RhAg$_{2}$RbF$_{6}$ (space group R$\bar{3}$); rVV10 (remark: doubtful: it includes the strain energy of another functional's geometry); energy of formation -1.72 eV/atom
Ga$_{2}$Cd$_{2}$O$_{5}$ (space group R3m); vdW-DF3-opt1; volume 12.5 Å³/atom
CdZnGeSe$_{4}$ (space group I$\bar{4}$); EV93; mean electronic relative permittivity 6.258; long-wavelength refractive index (mean over directions) 2.502
Fe$_{2}$TlNaSe$_{4}$ (space group C2); PBEsol; net moment 0.00 μB/atom
RuFe$_{2}$Nb$_{9}$ (space group C2/m), +2% biaxial strain in the (001) plane, other dimensions held; r²SCAN (remark: without LO-TO splitting); top optical phonon 251 cm-1
HfPdNi (space group I4mm); PET-OMat-S (machine-learned potential); lowest optical phonon at the zone centre (negative if imaginary) 130.1 cm⁻¹
SrH$_{2}$PbO$_{2}$BrCl (space group Cm); r²SCAN; volume 18.8 Å³/atom
MnAgO$_{2}$ (space group C2/m), -1% biaxial strain in the (100) plane; TPSS (remark: not the ground state); density of states within about 0.2 eV of the Fermi level 0.049 states/eV per atom; spin polarisation near the Fermi level 66.10 %; largest spin moment on one atom 3.592 μB
monoclinic As2SSb2SeTe4 (space group P2/m); HSE06+D3(BJ) (remark: doubtful: the gap is so narrow that the bands may be crossed or inverted); calculated smallest direct gap 0.041 eV
Cu$_{2}$In$_{2}$AuSb (space group R$\bar{3}$m); PBEsol; density 9.550 g/cm³; mean distance to the nearest neighbour 2.706 Å; lattice constant a 4.250 Å; lattice constant c 22.53 Å; mean distance from the Cu site to its first shell of neighbours 2.665 Å
AgAu$_{4}$Hf (space group C2/m); SevenNet-0 (machine-learned potential); volume 18.5 Å³/atom
AlIn$_{4}$PN$_{4}$ (space group Imm2); r²SCAN; volume 16.2 Å³/atom
Ca$_{2}$Pb$_{2}$IBr$_{7}$ (space group Cm); HSE06+D3(BJ); bulk modulus 17 GPa
tin carbide (space group P3m1); r2SCAN+D3(BJ)-ATM (remark: doubtful); mean electronic relative permittivity 9.360; long-wavelength refractive index (mean over directions) 3.059
InAl3Ga2N6 (space group Cm); PBEsol; static permittivity 10.1
AcAg2BSeS3 (space group P1); r²SCAN; volume 20.9 Å³/atom